First-principles data

TiRu2O6 (titanium ruthenium oxide) (space group P2_12_12), (100) face by DFT-r2SCAN → specific surface energy 1.43 J m-2
BaTa2O6 (barium tantalum oxide) (space group P-31m) by r2SCANh → calculated energy gap 5.76 eV; vs observed: BaTa2O6 (orthorhombic): band gap = 4.1 eV
VMo2 (space group P-3m1) by DFT-r2SCAN → modulus of rigidity 100 GPa, Young modulus 265 GPa
Mg3Ni4O8 (magnesium nickel oxide) (space group R-3m) by r2SCAN+U → V/N 9.6 Å^3/atom
Sc5GaS4 (scandium gallium sulfide) (space group I4/m) by DFT-r2SCAN → ρ_calc 3.82 g cm⁻³, energy above the convex hull of competing phases 17 meV per atom, E_coh per atom 5.29 eV atom⁻¹, D(EF) 0.34 per eV per atom
Ca2ZnSiTe (space group R3m), no spin by DFT-HSE06 → V/N 25.8 Å^3/atom
Ta3Ge2 (tantalum germanide) (space group P4/mbm) by DFT-r2SCAN → ρλ figure of merit 15.4 10⁻¹⁶ Ω m², best-axis ρλ product 13.3 10⁻¹⁶ Ω m², ρλ along the worst axis 22.2 10⁻¹⁶ Ω m², spin polarization of the current (negative for minority spin) 0.00 %
Be2SiO4 (space group I-42d), temperature: 300, grain: 20 by Boltzmann equation in PET-MAD, on a structure that the potential relaxed and DFT didn't → MLIP-BTE fraction of phonon thermal conductivity arising from intermode tunneling at room temperature 0.82 %, 4-phonon scattering normalised by total scattering for heat-transporting modes at room temperature (phonon Boltzmann equation, MLFF) 1.9 %, thermal-conductivity-weighted median phonon mean free path at room temperature from the BTE with a machine-learning interatomic potential 132.1 nm, MLIP lattice thermal conductivity in the a direction at room temperature from the phonon BTE 90.40 W/m-K, κL along b at room temperature (BTE, MLIP) 90.40 W/m-K, c-axis lattice thermal conductivity at room temperature from the Boltzmann transport equation with a machine-learned potential 88.92 W/m-K
TcGa2Sn (space group P-421m) by r2SCAN+rVV10 → modulus of rigidity 64 GPa, Young modulus 163 GPa
La2MgO4 (lanthanum magnesium oxide) (space group Cmce) by PBE0 → static dielectric constant 38.9
Tm4HfN5 (thulium hafnium nitride) (space group I4/m) by DFT-r2SCAN → ρ_calc 11.69 g cm⁻³, energy above the convex hull of competing phases 7 meV per atom, D(EF) 0.13 per eV per atom
ordered LaHf0.5Ti0.5O2N (space group P2_1) by Meep, on r2SCAN with the gap of HSE06 → flat-lens zone efficiency η under 532 nm illumination 63 %
CuBS2 (space group P-4m2), (211) face by DFT-r2SCAN → specific surface energy 0.36 J m-2
ordered CdIn3SnAs0.5P4.5 (space group P1) by r2SCAN+rVV10 → ΔEf -0.27 eV atom⁻¹
Cu2HgTiTe4 (space group P-42m) by DFT-r2SCAN → ΔEf -0.43 eV atom⁻¹
AlTa3N4 (aluminum tantalum nitride) (space group Pm-3m) by r2SCAN, for the best-conducting or the mean polarisation (remark: above a zero of ε1 at 4.10 eV that is too damped to count) → lowest plasmon resonance energy (max-conductivity or avg. polarization) 16.00 eV
Pr2MgNiO6 (praseodymium magnesium nickel oxide) (space group P2_1/c) by DFT-r2SCAN → ΔEf -2.76 eV atom⁻¹
NdYO2(O2) (space group Cm), (201) face by DFT-r2SCAN → specific surface energy 1.03 J m-2
Sr3Ca3HfSn5O18 (space group P2_1/m) by DFT-HSE06 → calculated energy gap 4.40 eV
CsTi2SbO6 (space group P63) by DFT-r2SCAN → ΔEf -2.66 eV atom⁻¹
Ag3Sn5P6 (silver tin phosphide) (space group I-43m), temperature: 900, bands: hse06, carriers: electrons, doping: 19 by r2SCAN's bands fitted to HSE06's (with spin-orbit coupling) → energy gap Eg of the band structure used, at the HSE06+SOC level 0.98 eV
Hg-Sn compound Hg2Sn17 (space group Fd-3m) by DFT-HSE06 → calculated minimum direct band gap 1.34 eV
CsV2O5 (space group P21/c), temperature: 300 by Boltzmann equation in r2SCAN+U → mean phonon Γ/ω (r2SCAN+U, 300 K) 8.5 %
Pd6SiSe2 (space group P-62m), spin-orbit: if heavy by DFT-r2SCAN → electrical resistivity of a square nanowire 8 nm wide at room temperature (r2SCAN, with any SOC correction) 97.1 micro-ohm cm
La4BiPdSe3 (space group R3m), (10-11) surface by r2SCAN+rVV10 → specific surface energy 0.67 J m-2
CsLaIn4I8 (cesium lanthanum indium iodide) (space group I-4) by DD-RSH-CAM with spin-orbit coupling → calculated DD-RSH-CAM direct–fundamental gap difference Eg,dir − Eg 0.18 eV
GePo7O16 (space group C2/c) by DFT-HSE06 → calculated minimum direct band gap 3.28 eV
ordered MgTe0.8S0.2 (space group I-4m2), temperature: 300 by DFT-HSE06 → lattice thermal conductivity (LTC) along the highest-LTC direction, HSE06-BTE, 300 K 9.12 W/m-K, isotopically pure mean κL at room temperature (HSE06, BTE) 8.45 W/m-K, relative contribution of four-phonon processes to the scattering of heat-carrying modes at room temperature, from the Boltzmann transport equation with HSE06 14.8 %, phonon mean free path at 50% cumulative lattice thermal conductivity at room temperature (BTE, HSE06) 89.2 nm, HSE06 lattice thermal conductivity in the a direction at room temperature from the phonon BTE 9.12 W/m-K, phononic thermal conductivity κph parallel to the crystallographic b axis at room temperature from the BTE at the HSE06 level 9.12 W/m-K
ScGaNb2O8 (scandium gallium niobium oxide) (space group Cm), (110) face by DFT-r2SCAN → specific surface energy 0.87 J m-2
Cs2(NO3)(N3) (space group R3m) by r2SCAN+rVV10 → V/N 22.3 Å^3/atom
cubic perovskite SrTaO3 (space group Pm-3m) by DFT-r2SCAN → calculated energy gap 0.00 eV
SrPtH3 (strontium platinum hydride) (space group C2/c) by DFT-r2SCAN → electronic part of the relative permittivity at the r²SCAN level 7.17